Simulation summary

Compound; Space group; Method; Shear modulus G [GPa]; Young's modulus [GPa]
Hg2SiSe4; I-42m; r2SCAN+rVV10; 13; 36